Calculations on Zr2GaB2 [P-6m2, hexagonal] with GGA-PBE yield a ΔEf of -0.79 eV atom⁻¹.
Calculations on Cs2Sn5Br12 [Cmmm, orthorhombic] with r2SCAN+rVV10 yield a net magnetic moment μ of 0.00 μB/atom.
Calculations on TiAs2 [P4/nmm] with r²SCAN yield a net magnetic moment μ of 0.00 μB/atom.
Calculations on Tl2PtI4 [P4/mmm] with HSE yield a computed Eg (direct) of 2.11 eV.
With r2SCAN+rVV10, we obtain for CsBrF [I4/mmm, tetragonal] a computed band gap of 2.86 eV.
Calculations on Tl2BiF5 [Cmcm, orthorhombic] with r²SCAN yield a net magnetic moment μ of 0.00 μB/atom.
With r²SCAN, we obtain for Ba2ZrTcO6 [I4/mcm, tetragonal] a maximum atomic magnetic moment μ_max of 1.56 Bohr magnetons, a magnetisation μ0M of 0.00 T and an energy of the lowest non-ferromagnetic order relative to the ferromagnetic state of -269 meV per magnetic atom.
With r²SCAN, we obtain for ThRu3Si2 [P6/mmm, hexagonal] a net magnetic moment μ of 0.00 μB/atom.
Calculations on Li3PO2F4 [I-42m, tetragonal] with HSE yield a ΔEf of -2.78 eV atom⁻¹.
Calculations on NbRhPd2 [P4/mmm, tetragonal] with r²SCAN yield a net magnetic moment μ of 0.00 μB/atom.
With GGA-PBE, we obtain for rubidium lead trifluoride (RbPbF3) [Pnma, orthorhombic] a density of 5.32 g cm⁻³, an energy relative to competing phases of -22 meV per atom and an E_coh per atom of 3.94 eV atom⁻¹.
With r²SCAN, we obtain for Ga2Si2O7 [C2/m, monoclinic] (non-spin-polarized) a ΔEf of -2.54 eV atom⁻¹.
Calculations on Li3AlF6 [R3] with r²SCAN yield a density of 2.93 g cm⁻³, an energy relative to competing phases of -22 meV per atom and an E_coh per atom of 4.83 eV atom⁻¹.
With GGA-PBE, we obtain for EuPtIn [Pnma] a computed band gap of 0.00 eV.
Calculations on La2O2(TeO3) [P21, monoclinic] with GGA-PBE yield an average volume per atom of 17.7 Å3/atom.
With optB86b-vdW, we obtain for 4H-lead diiodide [P63mc, hexagonal] a net magnetic moment μ of 0.00 μB/atom.